compound & system & theory & remark & log10 A (s⁻¹), reaction from the adsorbed state, 250 °C & base-10 logarithm of the unimolecular rate constant from the adsorbed state in s⁻¹ at 250 °C \\
\hline
clean (111) surface of copper & reaction RuO4 → RuO3* + O* at a full inhibitor layer of butanethiol (bound by BuSH → C4H9S* + ½ H2; 6.1 per nm²), 1.48 nm² cell, gas at 10 Pa & transition-state theory on r²SCAN+rVV10 & not checked against measurements; from a constrained structure, not a true saddle; the adsorbed precursor is ionized, so this holds only at about one per cell; the inhibitors move aside, over an unknown barrier; the top may be a constrained point on the way into the layer; the top of the way in, as none of the reaction's own was located; with estimated vibrations & 11.9 & 1.2 \\
amorphous HfO2 with 6.7 OH per nm² & reaction Hf(NMe2)4 → HfC8H24N4(H)* (in which the surface's O-H bond parts, with what it took from the surface in brackets; Hf(NMe2)4 = tetrakis(dimethylamido)hafnium) at a full inhibitor layer of FC6H4NH2 (bound by FC6H4NH2 + OH* → C6H5NF* + H2O; 3.3 per nm²), 1.19 nm² cell, gas at 10 Pa & transition-state theory on r²SCAN+rVV10 & not checked against measurements; one patch of a glass that a learned potential made; with estimated vibrations & 9.6 & 6.5 \\
ruthenium (0001) with 100% of its fcc hollows filled by adsorbed H & reaction Hf(NMe2)4 → Hf(NMe2)3* + NMe2* (Hf(NMe2)4 = tetrakis(dimethylamido)hafnium), 1.01 nm² cell, gas at 10 Pa & transition-state theory on r²SCAN+rVV10 & this method missed its lab check on sticking probabilities; another reaction may be faster; from a constrained structure, not a true saddle; with estimated vibrations & 13.9 & 7.6 \\
TiN(111) surface with a full O monolayer at bulk-continuation N sites, one in three O present as O-H & reaction Ru(tmm)(CO)3 → Ru(tmm)(CO)2* + CO (Ru(tmm)(CO)3 = tricarbonyl(trimethylenemethane)ruthenium) at a full inhibitor layer of 3-hexyne (bound by hexyne + H* → C6H11*; 3.1 per nm²), 1.62 nm² cell, gas at 10 Pa & transition-state theory on r²SCAN+rVV10 & not checked against measurements; from a constrained structure, not a true saddle; with estimated vibrations & 13.3 & -41.7 \\